r²SCAN run on Ta4Cr3C7 in R3, no. 146, spins parallel (remark: doubtful) finished: volume = 10.5 Å³/atom
GGA-PBEsol run on NbCoNiAl in F-43m finished: lowest optical phonon at the zone centre (negative if imaginary) = 107.3 cm⁻¹
DFT-LDA run on TiSiGe in Fdd2, no. 43 finished: computed band gap = 0.00 eV
HSEsol run on ZrTaTi6 in Amm2, no. 38 finished: density of states within about 0.2 eV of the Fermi level = 0.594 states/eV per atom
r²SCAN run on Ir8Ni in I4/mmm, no. 139 finished: density of states within about 0.2 eV of the Fermi level = 1.073 states/eV per atom
SevenNet-0 (machine-learned potential) run on Y3CoInS7 in P63, no. 173 finished: lowest optical phonon at the zone centre (negative if imaginary) = 53.46 cm⁻¹
HSE run on Na4GaI5 in C2/m, no. 12 finished: computed band gap = 3.86 eV
SCAN run on CsHSe in P21/m, no. 11 (remark: doubtful: it includes the strain energy of another functional's geometry) finished: energy of formation = -0.83 eV/atom; vs expt.: CsHSe (Pm-3m): formation enthalpy = -36.7 kcal/mol, or -0.53 eV/atom (298 K)
HSE run on Na2Li2MgZnTe4 in Cm, no. 8 finished: volume = 27.3 Å³/atom
r²SCAN run on Nb2PbC in P63/mmc, no. 194 finished: volume = 16.7 Å³/atom
r²SCAN run on Li2YSbS4 in I-4m2, no. 119 (remark: doubtful: the k-mesh, or the interpolation on it, may be too coarse) finished: onset of strong absorption (10 per μm) = 0.101 eV, reflectance at 589 nm = 27.69 %, refractive index at 589 nm = 0.793, extinction coefficient at 589 nm = 1.082
MACE-MPA-0 (machine-learned potential) run on CrRu2Ir6 in C2/m (remark: without LO-TO splitting) finished: top optical phonon = 234 cm-1
OFR2 run on Nb2SiC in P63/mmc, no. 194, +1% biaxial strain in the (0001) plane finished: computed band gap = 0.00 eV
GGA-PBEsol run on In2Al2SbAs3 in Cmmm, no. 65 (remark: doubtful) finished: extinction coefficient at 589 nm = 3.933
MACE-MPA-0 (machine-learned potential) run on Mn2Co3GaS8 in R-3m (remark: not the ground state) finished: energy of formation = -0.48 eV/atom
GGA-PBEsol run on CoB2O4 in C2/c, no. 15, spins parallel finished: largest spin moment on one atom = 2.571 μB